First-principles data

We ran SCAN on GeSiO4 [No. 150] (at 9 GPa) and found that its hole eff. mass (directional harmonic avg.) is 1.606 m_0. We ran DFT-PBEsol on Ga2Al2SiO8 [No. 12] (remark: doubtful) and found that its hole eff. mass (directional harmonic avg.) is 4.054 m_0. We ran GFN1-xTB (tight binding) on SnSi4Ge5 [No. 8] (+0.8% uniaxial strain along [001]) and found that its hole eff. mass (directional harmonic avg.) is 0.161 m_0, its energy difference ΔE with respect to the unstrained lattice is 0.528 meV per atom and its uniaxial tensile stress (negative in compression) is 0.887 GPa. When Na3SbO4 [No. 218] (-1% biaxial strain in the (111) plane) is calculated with PW91, the hole eff. mass (directional harmonic avg.) is 3.295 m_0, the energy difference ΔE with respect to the unstrained lattice is 0.407 meV per atom and the average of the two in-plane principal stresses (tension taken as positive) is -0.366 GPa. When Sn3N4 [P31c] is calculated with DFT-PBE (remark: doubtful), the hole eff. mass (directional harmonic avg.) is 1.519 m_0. When Li8HfO6 [No. 148] (at 2.5 GPa) is calculated with LAK, the hole eff. mass (directional harmonic avg.) is 1.366 m_0. When a sheet of VReSe4 (on the lattice of VReS4) is calculated with DFT (r2SCAN), the hole eff. mass (directional harmonic avg.) is 1.128 m_0. We ran DFT-PBEsol on HfZr2TiSe8 [No. 111] (remark: doubtful: the gap is so narrow that the bands may be inverted) and found that its hole eff. mass (directional harmonic avg.) is 0.134 m_0.